Simulation summary

Within rev-vdW-DF2, Rh(acac)(cod) adsorbed on Rh(111) precovered with 5.7 NH per nm² (1.57 nm² cell, acac: acetylacetonate, cod: 1,5-cyclooctadiene) (remark: this method missed its lab check on clean surfaces) is found to have an adsorption energy (negative if bound) of -1.29 eV.
VCp2 adsorbed on hydroxylated α-Al2O3(0001), with 15.3 bridging OH per nm² (coverage 0.73 per nm², intact) was studied in rev-vdW-DF2//r2SCAN+rVV10 (remark: not checked against measurements), where its adsorption energy (negative if bound) equals -0.67 eV.
octafluorocyclobutane adsorbed on bare Si(100), with buckled dimers (p(2×2)) (coverage 0.85 per nm², intact) was studied in RPBE-D3//r2SCAN+rVV10 (remark: the same calculation in r2SCAN+rVV10 missed its lab check; at best metastable, as a reacted form is lower in r2SCAN+rVV10), where its adsorption energy (negative if bound) equals -0.21 eV.
HfCp(NMe2)3 adsorbed on amorphous HfO2 with 6.7 OH per nm² (coverage 0.84 per nm², intact) was studied in ωB97M-V//r2SCAN+rVV10 (remark: not checked against measurements; one small patch, and a learned potential made the glass; at best metastable, as a reacted form is lower in r2SCAN+rVV10; a bond of the surface opens), where its adsorption energy (negative if bound) equals -1.72 eV.
Within r2SCAN+rVV10, CF4 on a Si0.5Ge0.5(100) slab with Si-bound OH and Ge-bound H on each dimer, on alternating sides of the row (0.82 intact molecules per nm²) (remark: not checked against measurements; one random arrangement of the alloy) is found to have an adsorption energy (negative if bound) of -0.25 eV.
RuOF on Ru(0001) with 13.8 preadsorbed Zn atoms per nm² (periodic surface cell of 1.02 square nanometres) was studied in r2SCAN+rVV10//rev-vdW-DF2 (remark: the same calculation in rev-vdW-DF2 missed its lab check on clean surfaces; may be bound too weakly, as this method favours another spin), where its adsorption energy (negative if bound) equals -6.41 eV and its change in adsorption energy from the clean surface (positive if weaker) equals -1.12 eV.
MoO2Cl2 adsorbed on bare α-MoO3(010) (coverage 0.77 per nm², intact) was studied in ωB97M-V//r2SCAN+rVV10 (remark: not checked against measurements), where its adsorption energy (negative if bound) equals -0.50 eV.
HfCl4 adsorbed on amorphous SiO2 with 4.1 Si-CH3 per nm² (coverage 0.69 per nm², intact) was studied in CCSD(T)-corrected RPA+rSE//r2SCAN+rVV10 (remark: not checked against measurements; one small patch, and a learned potential made the glass; at best metastable, as a reacted form is lower in r2SCAN+rVV10), where its adsorption energy (negative if bound) equals -0.90 eV.
Within rev-vdW-DF2//r2SCAN+rVV10, acetic acid adsorbed on hydroxylated monoclinic ZrO2(-111), with 4.5 bridging OH per nm² (0.75 intact molecules per nm²) (remark: not checked against measurements; at best metastable, as a reacted form is lower in r2SCAN+rVV10; a bond of the surface opens) is found to have an adsorption energy (negative if bound) of -1.37 eV.
the WO2Br adsorbate on W(110) was studied in rev-vdW-DF2 (remark: this method missed its lab check), where its adsorption energy (negative if bound) equals -5.37 eV and its formation energy (against W(s), HBr(g), H2O(g) and H2(g)) equals -3.64 eV.
Within r2SCAN+rVV10, F2 adsorbed on H-terminated 4H-SiC(0001), with one H on each top Si atom (1.02 intact molecules per nm²) (remark: not checked against measurements; at best metastable, as a reacted form is lower in r2SCAN+rVV10) is found to have an adsorption energy (negative if bound) of -0.09 eV.
Within rev-vdW-DF2//r2SCAN+rVV10, SiH2I2 on NH2/NH-covered amorphous Si3N4 (4.3 and 4.3 per nm², respectively) (0.86 intact molecules per nm²) (remark: not checked against measurements; partly dissociated, with a bond stretched by over 18%; one small patch, and a learned potential made the glass; the surface is metastable, as it has a lower form) is found to have an adsorption energy (negative if bound) of -0.92 eV.
Within r2SCAN+rVV10, HfCl4 on clean Cu(110) (0.93 intact molecules per nm²) (remark: this method missed its lab check) is found to have an adsorption energy (negative if bound) of -2.57 eV.
Within vdW-DF2, MgCp2 adsorbed on bare Ir(111) (0.98 intact molecules per nm²) (remark: the same calculation in r2SCAN+rVV10 missed its lab check; partly dissociated, with a bond stretched by over 18%) is found to have an adsorption energy (negative if bound) of -1.02 eV.
cyclo[CH2CH2CH2CH2CHCH](ads) on Mo(321) was studied in r2SCAN+rVV10//rev-vdW-DF2 (remark: the same calculation in rev-vdW-DF2 missed its lab check), where its adsorption energy (negative if bound) equals -2.20 eV and its formation energy (against CH4(g) and H2(g)) equals 3.71 eV.
HI adsorbed on Al-terminated Al3Ti(110) was studied in RPBE//rev-vdW-DF2 (remark: the same calculation in rev-vdW-DF2 missed its lab check; some starts fell apart, so it may be short-lived), where its adsorption energy (negative if bound) equals 0.02 eV.
Within RPBE-D3//r2SCAN+rVV10, SiH4 adsorbed on hydroxylated tetragonal SrTiO3(001), SrO-terminated, with 3.3 OH bridging two Sr and 3.3 lattice OH per nm² (0.83 intact molecules per nm²) (remark: not checked against measurements; the real surface's reconstruction is left out; the surface is metastable, as it has a lower form) is found to have an adsorption energy (negative if bound) of -0.79 eV.
Within ωB97M-V//r2SCAN+rVV10, CF4 on the clean rutile TiO2(110) surface (0.87 intact molecules per nm²) (remark: not checked against measurements; depends on the slab's thickness) is found to have an adsorption energy (negative if bound) of -0.42 eV.
Within r2SCAN+rVV10, clean amorphous InGaZnO4 with adsorbed N2H4 (0.86 intact molecules per nm²) (remark: not checked against measurements; one small patch, and a learned potential made the glass) is found to have an adsorption energy (negative if bound) of -2.17 eV.
Al(CH3CH(CH2)CH3)Br2(ads) on gamma-TiAl(110) (Al-terminated) was studied in optB88-vdW//rev-vdW-DF2 (remark: the same calculation in rev-vdW-DF2 missed its lab check), where its adsorption energy (negative if bound) equals -1.99 eV and its formation energy (against Al(s), HBr(g), CH4(g) and H2(g)) equals -1.84 eV.
Within rev-vdW-DF2//r2SCAN+rVV10, N2O/hydroxylated bixbyite Y2O3(111), bridging OH density 3.1 nm⁻² (0.52 intact molecules per nm²) (remark: not checked against measurements) is found to have an adsorption energy (negative if bound) of -0.27 eV.
Within rev-vdW-DF2//r2SCAN+rVV10, HF/Ge(110):H, with each top-layer Ge bonded to a single H (0.74 intact molecules per nm²) (remark: not checked against measurements) is found to have an adsorption energy (negative if bound) of -0.14 eV.
Within rev-vdW-DF2, CH3NC(CH3)NCH2 adsorbed on the Ni/Si-terminated NiSi(111) surface (remark: this method missed its lab check) is found to have an adsorption energy (negative if bound) of -3.27 eV and a formation energy (against CH4(g), NH3(g) and H2(g)) of 2.87 eV.
Within optB88-vdW//rev-vdW-DF2, atomic I adsorbed on Si-terminated tetragonal MoSi2(112) precovered with 7.3 Si per nm² (1.24 nm² cell) (remark: the same calculation in rev-vdW-DF2 missed its lab check on clean surfaces; the surface itself rearranges; the layer rearranges into a lower form than its reference; the search may have missed a lower arrangement of the layer) is found to have an adsorption energy (negative if bound) of -2.57 eV and a change in adsorption energy from the clean surface (positive if weaker) of 0.16 eV.